Calculated properties

Crystal  Space group  Case  Functional  Remark  Result
Ti5Te8  C2/m  neutral titanium self-interstitial (Ti_i), simulation box of 26 atoms  HSE06  -  density of states within about 0.4 eV of the Fermi level 0.593 states/eV per atom
PdAuAg6  P-6m2  Zn substituting for Au, 1 in 6  r2SCAN+SOC  -  density of states within about 0.4 eV of the Fermi level 0.255 states/eV per atom
Ta6NbWC8  Immm  neutral tantalum vacancy (VTa) (site 1 of 3), simulation box of 32 atoms  LDA  -  density of states within about 0.4 eV of the Fermi level 0.309 states/eV per atom
SrPbZnReO6  I-4  -  r2SCAN  -  density of states within about 0.4 eV of the Fermi level 0.291 states/eV per atom; spin polarisation near the Fermi level 89.92 %; largest spin moment on one atom 0.809 μB; energy of mixing from Sr2ZnReO6 and Pb2ZnReO6 in the I4/m structure 0.269 meV/atom
TcBr3  Pmmn  neutral bromine vacancy (VBr) (site 1 of 4), simulation box of 32 atoms  HSE06  doubtful: the run may have ended in a false, metastable or unconverged electronic or spin state  density of states within about 0.4 eV of the Fermi level 0.513 states/eV per atom
Sc6Se5S  C2/m  -  PBEsol  -  density of states within about 0.4 eV of the Fermi level 0.391 states/eV per atom
AuSnBi2  P4/nmm  -  HSE03  -  density of states within about 0.4 eV of the Fermi level 0.500 states/eV per atom
LiFePb2O6  R3  -  optB88-vdW  -  density of states within about 0.4 eV of the Fermi level 0.321 states/eV per atom; spin polarisation near the Fermi level -71.62 %; largest spin moment on one atom 1.288 μB
WIr2In  P4/mmm  indium-site silver (AgIn), 1/8 substitution  PBEsol  -  density of states within about 0.4 eV of the Fermi level 0.484 states/eV per atom
TiNb5Al2C4  P3m1  niobium-site tin (SnNb) (site 2 of 5), 1/20 substitution  vdW-DF-cx  -  density of states within about 0.4 eV of the Fermi level 0.350 states/eV per atom
Nb6Cr7  R-3m  -  HISS  -  density of states within about 0.4 eV of the Fermi level 0.588 states/eV per atom
Sc4Bi4TeSe3  I4mm  -  HSE06  -  density of states within about 0.4 eV of the Fermi level 0.223 states/eV per atom